r2SCAN with half a core hole gives a hydroxyl's O at interstitial H (charge +1) in low-density amorphous InGaZnO<sub>4</sub> (4.75 g/cm³) (remark: such values missed their lab check; a learned potential made the glass; some sites aren't minima in HSE06; some sites include a lasting rearrangement of the glass) an average O K-edge NEXAFS onset energy (3 sites each bonded to 2 In and 1 Ga, 0.25 Mb cross-section criterion, 1 eV broadening, aligned using the experimental ZnO peak) of 533.69 eV, a site-averaged O K-edge XANES onset energy (3 sites with 3 In nearest neighbors, 0.25 Mb cross-section criterion, 1 eV broadening, energy scale aligned with the measured ZnO peak) of 533.33 eV, an average O K-edge NEXAFS onset energy (3 sites each bonded to 1 In and 1 Ga, 0.25 Mb cross-section criterion, 1 eV broadening, aligned using the experimental ZnO peak) of 534.11 eV, a site-averaged O K-edge XANES onset energy (4 sites with 1 In, 1 Ga, and 1 Zn nearest neighbors, 0.25 Mb cross-section criterion, 1 eV broadening, energy scale aligned with the measured ZnO peak) of 533.82 eV and an average O K-edge NEXAFS onset energy (7 sites each bonded to 1 In and 2 Zn, 0.25 Mb cross-section criterion, 1 eV broadening, aligned using the experimental ZnO peak) of 533.51 eV.
r2SCAN with a full core hole gives an O atom (neighbours Ga at 1.82 Å (which has 4 O), Ga at 1.83 Å (4 O), In at 2.32 Å (6 O)) in amorphous In-Ga-Zn oxide (In:Ga:Zn = 2:3:1) (defect-free, quenched sample 5, 1 eV broadening, energy scale calibrated to ZnO's measured peak) (remark: such values missed their lab check; a learned potential made the glass) an E<sub>onset</sub> (O K-edge, σ = 0.25 Mb) of 532.51 eV, a normalized first moment of the O K-edge XAS spectrum over 528–548 eV of 538.34 eV, an E<sub>peak</sub> (O K-edge XAS, peak 1 of 3) of 534.4 eV, a position of the 2nd of 3 oxygen K-edge absorption peaks of 536.7 eV and an energy of the 3rd of 3 absorption maxima at the oxygen K edge of 538.4 eV.
r2SCAN with a full core hole gives an O atom (neighbours In at 2.10 Å (which has 4 O), In at 2.11 Å (5 O), In at 2.17 Å (5 O); 1.89 Å from the defect) at an O vacancy (charge +2; the missing O was bonded to 2 In and 1 Zn; nearest metals In at 2.4 Å, Zn at 2.6 Å, In at 2.8 Å, In at 3.0 Å and In at 3.1 Å) in amorphous In-Zn oxide (In:Zn = 2:1) (1 eV broadening, energy scale calibrated to ZnO's measured peak) (remark: such values missed their lab check; a learned potential made the glass) an E<sub>onset</sub> (O K-edge, σ = 0.25 Mb) of 531.44 eV, a normalized first moment of the O K-edge XAS spectrum over 528–548 eV of 538.30 eV, an E<sub>peak</sub> (O K-edge XAS, peak 1 of 3) of 533.2 eV, a position of the 2nd of 3 oxygen K-edge absorption peaks of 537.2 eV and an energy of the 3rd of 3 absorption maxima at the oxygen K edge of 546.2 eV.
r2SCAN with half a core hole gives an O atom (neighbours Ga at 1.86 Å (which has 5 O), Ga at 1.89 Å (5 O), In at 2.11 Å (6 O)) in amorphous ternary oxide containing indium and gallium in a mole ratio of 1 to 5 (defect-free, melt-quenched sample 4, broadened by 1 eV, energy scale aligned to the experimental peak of ZnO) (remark: such values missed their lab check; a learned potential made the glass) an E<sub>onset</sub> (O K-edge, σ = 0.25 Mb) of 532.29 eV, a normalized first moment of the O K-edge XAS spectrum over 528–548 eV of 539.60 eV, an E<sub>peak</sub> (O K-edge XAS, peak 1 of 3) of 534.8 eV, a position of the 2nd of 3 oxygen K-edge absorption peaks of 540.5 eV and an energy of the 3rd of 3 absorption maxima at the oxygen K edge of 541.7 eV.